Task: estimate the r2SCAN result for an O atom (bonded to 2 In and 2 Zn; 2.29 Å from the defect) at an O vacancy with one H 3.6 Å away (charge -1; as H on metal; the missing O was bonded to 2 In and 2 Zn; the metals nearest to the vacant site are In at 1.8 Å, In at 2.1 Å, Zn at 2.3 Å, Zn at 2.4 Å and In at 3.5 Å) in amorphous In-Ga-Zn-O (In:Ga:Zn = 1:1:4) (remark: such values missed their lab check; a learned potential made the glass; it may ionize in a larger cell; metals trap two of the electrons, and in HSE06 such forms are almost never as stable as charge +1).
Answer: oxygen-17 quadrupolar coupling C_Q 1.72 MHz and EFG asymmetry parameter η 0.83

Q: What does r2SCAN give for an O atom (bonded to 2 Ga and 1 Zn; 3.11 Å from the defect) at interstitial H (charge +1; as a hydroxyl; nearest metals Zn at 2.4 Å, Zn at 2.4 Å, Zn at 2.6 Å, Ga at 2.7 Å and Zn at 2.7 Å) in a-GaZnO (Ga:Zn = 1:1) (remark: such values missed their lab check; a learned potential made the glass; includes a lasting rearrangement of the glass; the sign means little, as η is near 1)?
A: The oxygen-17 quadrupolar coupling C_Q is 5.46 MHz and the EFG asymmetry parameter η is 0.90.